{"compound": "Pd3Sn2Sb", "space_group": "Cmcm", "method": "r²SCAN+rVV10", "bulk modulus [GPa]": 124}
{"compound": "TaFeSi", "space_group": "Pnma", "method": "r²SCAN+rVV10", "maximum local magnetic moment [μB]": 2.14, "net magnetization [T]": 0.00, "magnitude of the spin polarization at the Fermi level [%]": 0.00, "energy by which FM order is favored over the best competing order [meV per magnetic atom]": -83}
{"compound": "gadolinite (Be2FeO10Si2Y2)", "method": "r2SCAN", "G [GPa]": 91, "modulus of elasticity [GPa]": 229}
{"compound": "BiPd2Sn", "space_group": "Pmmn", "method": "r²SCAN+rVV10", "computed E_gap [eV]": 0.00}
{"compound": "BaGeO6Te", "space_group": "P-6c2", "method": "r2SCAN", "net magnetization [μ_B/atom]": 0.00}
{"compound": "Ga11LaO20Sr2", "space_group": "Cm", "method": "an optimally tuned hybrid with spin-orbit coupling", "computed E_gap [eV]": 5.68}
{"compound": "Hf2Ni2Pd", "space_group": "P4/mbm", "system": "(221) surface, no spin", "method": "r2SCAN", "surface energy σ [J m-2]": 2.13}
{"compound": "Mg8CdIr7F48", "space_group": "R-3", "method": "r2SCAN", "volume per atom [Å3/atom]": 12.7}
{"compound": "BaSO4", "space_group": "Pnma", "method": "r²SCAN+U, at the ground state's structure", "estimated energy of the trivalent cerium 5d state below the bottom of the conduction band [eV]": 2.35}
{"compound": "LaBi7Zn16V8O48", "space_group": "P1", "method": "r2SCAN", "bulk modulus [GPa]": 85}
{"compound": "O2Sn3Sr7", "space_group": "Cmmm", "method": "r2SCAN", "density [g/cm3]": 4.88, "ΔE vs. competing phases [meV/atom]": 99, "atomization energy per atom [eV atom⁻¹]": 3.78, "density of states at the Fermi level [per eV per atom]": 0.35}
{"compound": "CoO32Y15", "space_group": "Cm", "method": "r2SCAN", "remark": "the magnetic order is undecided", "maximum local magnetic moment [μB]": 2.85, "net magnetization [T]": 0.08, "energy by which FM order is favored over the best competing order [meV per magnetic atom]": 0.0}
{"compound": "AsPd8Sn2(102)", "space_group": "P4/mmm", "method": "r2SCAN", "workfunction [eV]": 4.34}
{"compound": "Ba3NiNb2O9", "space_group": "P-3m1", "system": "(01-12) surface", "method": "r2SCAN", "surface energy σ [J m-2]": 0.94}
{"compound": "AlIn2P3", "space_group": "I-4m2", "system": "Zn substituting for In", "method": "the study of a defect (r²SCAN, against HSE06's band edges)", "formation energy of the dopant with the Fermi level at midgap [eV]": 0.05}
{"compound": "Ba2Zr3S8", "space_group": "C2/m", "method": "r2SCAN", "volume per atom [Å3/atom]": 27.8}